Simulation summary

Within HSE06, the barium copper silver oxide Ba2Cu3AgO4 (C2/m, no. 12) is found to have a mean Cu–neighbor distance (2 nearest neighbors) of 1.831 Å and a mean Ag–neighbor distance (2 nearest neighbors) of 2.090 Å.
Within PBEsol, the gadolinium copper silver oxide Gd3CuAg2O6 (C2/m, no. 12) is found to have a mean Cu–neighbor distance (2 nearest neighbors) of 1.830 Å and a mean Ag–neighbor distance (2 nearest neighbors) of 2.008 Å.